## O-covered Mo(110) (0.50 ML, threefold sites, 2×1), F atom (in F3S; bonded to S; F-S 1.63 Å) of reacted SF6 (split into F3S (on O) and 3 × F (on Mo)), adsorbate coverage of 0.89 per nm²
r2SCAN+rVV10 results
remark: other products may be lower
vertical distance above the highest heavy atom of the adsorbate-free surface: 3.6 Å

## bare Ru(0001), F atom (bonded to W; F-W 1.88 Å) of intact adsorbed WF6, coverage 0.99 per nm²
r2SCAN+rVV10 results
vertical distance above the highest heavy atom of the adsorbate-free surface: 4.0 Å